Simulation summary

Calculations on the recoil ejection of SiHF from the surface of HF-modified H:Si(100)-(2×1) (0.8 added HF/nm², originally one H per dimer atom) (kick along the outward normal to the group SiHF as a whole, which has 2 Si-Si bonds to the surface and whose Si lies 1.34 Å below the highest atom, 1.18 nm² cell at 0 K, one trajectory after a recoil of 6.135 eV) with r²SCAN molecular dynamics yield a greatest force pulling the SiHF back of 3.58 eV/Å, a rise of the SiHF at the greatest force of 1.07 Å, an angle of its flight from the normal (as the SiHF comes clear) of 6 degrees, a kinetic energy of its lateral motion (as the SiHF comes clear) of 0.00 eV, a kinetic energy of its rotation and vibration (as the SiHF comes clear) of 0.20 eV and a kinetic energy of the slab (as the SiHF comes clear) of 0.72 eV.